Sc2HfN2 (10-11) in R-3m (Sc termination above N and Hf) was studied in r²SCAN, where its work function equals 3.25 eV.

Within r2SCAN+rVV10, the (100) surface of BaAg2VSe3S in P1 (ending in Se over Ag) is found to have a work function of 5.25 eV.

Within r²SCAN, antiperovskite Mn3AgN (100) in Pm-3m (Mn2N termination above MnAg) is found to have a work function of 3.67 eV.

Within r²SCAN, the (001) surface of Ni2GeSi in P21/m (ending in Ge over Ni) is found to have a work function of 4.53 eV.

Co5Ga3 (010) in Cmmm (Co3Ga termination above Co2Ga2) was studied in r²SCAN, where its work function equals 4.83 eV.

Within r²SCAN, ScFe6Ga6 (011) in Immm (Ga termination above Ga and Fe) is found to have a work function of 4.62 eV.

Within r²SCAN, Pd5GaP (001) in P4/mmm (2 Pd termination above P) is found to have a work function of 5.04 eV.

The (101) surface of LuZrSb in I4/mmm (ending in Lu over Zr) was studied in r²SCAN, where its work function equals 3.50 eV.

Within r²SCAN, the (110) surface plane of polydymite (trinickel tetrasulfide) (a half layer of S termination above a half layer of Ni, a half layer of S and Ni2S2) is found to have a work function of 5.51 eV.

Within r²SCAN, Th2Ga (211) in I4/mcm (Ga termination above Th) is found to have a work function of 3.45 eV.

Ba4Al5 (0001) in P63/mmc (Ba termination above Al) was studied in r²SCAN, where its work function equals 2.11 eV.

Within r²SCAN, the (10-11) surface of Ni3Ir2 in R-3m (ending in Ni over Ni and Ir) is found to have a work function of 4.92 eV.

EuZnSi (10-10) in P63/mmc (2 Eu termination above ZnSi) was studied in r²SCAN, where its work function equals 2.46 eV.

Within r²SCAN, the (100) surface plane of trititanium pentoxide (Ti3O5) in C2/m (2 O termination above 2 Ti) is found to have a work function of 4.16 eV.

Within r²SCAN, BaMg2PtAg (110) in I4mm (BaPtAg termination above 2 Mg) is found to have a work function of 2.77 eV.

Within r²SCAN, Ni3Pd2 (0001) in R-3m (Pd termination above Ni) is found to have a work function of 4.78 eV.

CaPdAgGe2 (101) in I-4m2 (Ag termination above Ge) was studied in r²SCAN, where its work function equals 4.64 eV.

Within r²SCAN, ScSn3 (010) in Cmcm (2 Sn termination above Sc) is found to have a work function of 4.39 eV.

Mg5Zn2 (100) in C2/c (Mg termination above MgZn) was studied in r²SCAN, where its work function equals 3.32 eV.

The (100) surface of La2ZnAl in P4/mmm (ending in half a plane of ZnAl over 2 La) was studied in r²SCAN, where its work function equals 3.50 eV.

Within r²SCAN, Y2Ru3Ir (10-11) in P63/mmc (Ir termination above YRu) is found to have a work function of 3.57 eV.

Within r²SCAN, SmPd2Ge2 (101) in I4/mmm (a half layer of Sm termination above Pd) is found to have a work function of 3.50 eV.

Fe2AuAl3 (101) in P4/mmm (Al termination above AuAl) was studied in r²SCAN, where its work function equals 3.99 eV.

Within r²SCAN, CaNiGa6 (100) in P4/mmm (4 Ga termination above CaNiGa2) is found to have a work function of 4.56 eV.

Within r²SCAN, La2W2Si2C (100) in C2/m (a half layer of C termination above La) is found to have a work function of 2.81 eV.

Ta8CN7 (111) in Fm-3m (4 Ta termination above CN3) was studied in r²SCAN, where its work function equals 5.03 eV.

SrPdAu4 (10-11) in P-6m2 (a half layer of Pd termination above Au) was studied in r²SCAN, where its work function equals 4.50 eV.

The (001) surface of YRh2Ge2 in I4/mmm (ending in half a plane of Y over Ge) was studied in r²SCAN, where its work function equals 2.86 eV.

V6MoMn (100) in P4/mmm (V3Mo termination above V3Mn) was studied in r²SCAN, where its work function equals 4.71 eV.

Within r²SCAN, pyrochlore iridate Y2Ir2O7 (111) (3 O termination above O) is found to have a work function of 5.48 eV.

Within r²SCAN, TiCuSn (0001) in P63mc (a half layer of Ti termination above Sn) is found to have a work function of 3.47 eV.

Within r²SCAN, YIrO4 (10-1) in P21/c (a half layer of O termination above a half layer of O and O) is found to have a work function of 5.53 eV.